Computed values

r2SCAN+rVV10 gives YRh3Si2 in Cccm, #66 an E_f of -1.11 eV atom⁻¹.
HSE06 hybrid DFT predicts that Bi2AuGeSe5 in P2/m, #10 has a calculated electronic band gap of 0.76 eV.